Simulation summary

WC predicts that cubic perovskite BaMoO3 [#221] has an atomic volume of 12.9 Å³/atom. DFT (r2SCAN) predicts that rhombohedral Cl6K2LaRb [#146] (+3% strain applied along the [0001] axis) has an atomic volume of 36.5 Å³/atom. hybrid DFT (HSE06) gives orthorhombic BS3Sc4 [#65] an average DOS within approximately ±0.2 eV of the Fermi level of 0.200 states/eV per atom, an isotropic shear modulus μ (Hill approximation) of 76.33 GPa, an E_Hill of 184.4 GPa, a polycrystalline Poisson's ratio ν (Hill average) of 0.208, a longitudinal sound speed in the polycrystalline material of 7.698 km/s and a polycrystalline transverse sound velocity of 4.673 km/s. MACE-MPA-0+D3(BJ) (machine-learned potential) predicts that AsS2 [C2/m] has an atomic volume of 22.3 Å³/atom. DFT (LDA) gives tetragonal Al5AsP4 [#119] (remark: doubtful) an effective mass of electrons of 0.34 m₀. When IrMo3 (Pm-3n) at ambient pressure is measured, the band gap is 0 eV (a metal, no gap). PBEsol+DMFT gives A15 IrMo3 (pressurized to 7.5 GPa) a computed energy band gap of 0.00 eV. DFT (PBEsol) gives tetragonal AlCu2Pt [#123] a C13 of 147.8 GPa, a C33 of 237.8 GPa, a C44 of 87.35 GPa, a polycrystalline Poisson's ratio ν (Hill average) of 0.341, a longitudinal sound speed in the polycrystalline material of 4.919 km/s and a polycrystalline transverse sound velocity of 2.417 km/s. PET-OMAD-S+D3(BJ) (machine-learned potential) predicts that Mg2CdZnSe4 [I-42m] (remark: without LO-TO splitting) has a maximum zone-center phonon frequency (no LO-TO splitting) of 297 cm^-1.